DFT results

DFT (r2SCAN) gives Ni7GeSb2 in I4/mmm a reflectance (450 nm) of 47 %, a reflectance (550 nm) of 60 %, a reflectance (633 nm) of 66 % and a reflectance (650 nm) of 67 %.
DFT (r2SCAN) gives Sn₄Mg₃ScSr₂ in P4̄m2 a reflectance (450 nm) of 49 %, a reflectance (550 nm) of 47 %, a reflectance (633 nm) of 45 % and a reflectance (650 nm) of 45 %.
DFT (r2SCAN) gives Y₅LaSe₆ in C2/m a reflectance (450 nm) of 18 %, a reflectance (550 nm) of 51 %, a reflectance (633 nm) of 68 % and a reflectance (650 nm) of 70 %.
DFT (r2SCAN) predicts that RuVGe in P3̄m1 has a reflectance (450 nm) of 54 %, a reflectance (550 nm) of 52 %, a reflectance (633 nm) of 54 % and a reflectance (650 nm) of 55 %.